Calculated properties

DFT (PBEsol) gives Na₂Pb₂S₃ (C2/m) (+1.5% uniaxial strain parallel to [001]) a strain energy per atom of 0.549 meV per atom and a stress along the uniaxial loading direction (positive for tension) of 0.419 GPa.

MS0 gives magnesium carbonate (P321) (-1% uniaxial strain parallel to [0001]) a strain energy per atom of 0.541 meV per atom and a stress along the uniaxial loading direction (positive for tension) of -1.591 GPa.